According to DFT (r2SCAN), B1 Ge1 Sc3 in No. 221 has a net moment of 0.00 μB/atom. According to DFT (r2SCAN), InAlSi2O6 in I41/a has a net moment of 0.00 μB/atom. At the r2SCAN+rVV10 level, BaPbV2O7 in P21 shows a net moment of 0.00 μB/atom. At the HSEsol level, K3V4O10(BO3) in P3 shows a net moment of 0.00 μB/atom.